Simulation summary

[DFT-r2SCAN] orthorhombic IrIn2O6 in Pnnm: electron mass (along c) = 2.1 m_e, electron mass (along b) = 2.8 m_e, electron mass (along a) = 4.7 m_e
[DFT-r2SCAN] β-Al2Ca3N4: elastic constant (C11) = 215 GPa, elastic constant (C12) = 80.7 GPa, elastic constant (C13) = 78.2 GPa, elastic constant (C22) = 222 GPa, elastic constant (C23) = 67.8 GPa, elastic constant (C33) = 200 GPa